[rev-vdW-DF2] C substituting for one Mo atom at a depth of 1.5 Å in Si-terminated Mo3Si(110), optimized geometry has C off its nominal site: vertical position of C above the clean surface's outermost atoms = -1.04 Å, Δr(C) relative to the lattice site = 1.12 Å, shortest C–Si distance = 1.93 Å, shortest C–Mo distance = 2.13 Å, net Bader charge of C = -1.47 e, largest shift in a host atom's position = 0.45 Å
[rev-vdW-DF2] C-substituted NbSi2(10-12) (Si-terminated, one Si → C, site depth 1.9 Å), optimized geometry has C off its nominal site: vertical position of C above the clean surface's outermost atoms = -0.72 Å, Δr(C) relative to the lattice site = 1.20 Å, shortest C–Si distance = 1.93 Å, shortest C–Nb distance = 2.19 Å, net Bader charge of C = -1.84 e, largest shift in a host atom's position = 0.14 Å
[rev-vdW-DF2] atomic C on the Al-terminated θ-CuAl2(001) surface, 1.4 C atoms/nm², most stable site: vertical position of C above the clean surface's outermost atoms = 0.71 Å, shortest C–Cu distance = 2.04 Å, shortest C–Al distance = 2.07 Å, net Bader charge of C = -2.48 e
[rev-vdW-DF2] adatom of carbon on the IrSi(011) surface terminated by silicon atoms, axes b < a < c, 1.3 C atoms/nm², most stable site: vertical position of C above the clean surface's outermost atoms = 0.75 Å, shortest C–Si distance = 1.85 Å, shortest C–Ir distance = 2.19 Å, net Bader charge of C = -1.51 e
[rev-vdW-DF2] interstitial C in the subsurface of Co/Si-terminated CoSi(100), 1.3 C atoms/nm², lowest-energy site within 2.15 Å below the surface: vertical position of C above the clean surface's outermost atoms = -1.01 Å, shortest C–Co distance = 1.88 Å, shortest C–Si distance = 1.99 Å, net Bader charge of C = -1.49 e
[rev-vdW-DF2] C in place of one Ta atom 0.9 Å below the N-terminated ε-TaN(10-11) surface, C relaxes off the site (remark: a host atom moved far off its site): vertical position of C above the clean surface's outermost atoms = -0.70 Å, Δr(C) relative to the lattice site = 1.31 Å, shortest C–N distance = 1.36 Å, net Bader charge of C = -0.39 e, largest shift in a host atom's position = 1.44 Å
[rev-vdW-DF2] saddle-point configuration for an inward C hop at the Pd(111) surface, θ_C = 1.7 atoms/nm², between the lowest surface minimum and the lowest subsurface minimum at depth ≤ 2.15 Å: vertical position of C above the clean surface's outermost atoms = 0.34 Å, shortest C–Pd distance = 1.82 Å, net Bader charge of C = -0.18 e
[rev-vdW-DF2] C in place of one Mo atom 2.5 Å below the Mo(111) surface, C relaxes off the site (remark: metastable, as a structure with a displaced host atom lies over 1 eV lower): vertical position of C above the clean surface's outermost atoms = -1.74 Å, Δr(C) relative to the lattice site = 1.34 Å, shortest C–Mo distance = 1.96 Å, net Bader charge of C = -1.19 e, largest shift in a host atom's position = 0.42 Å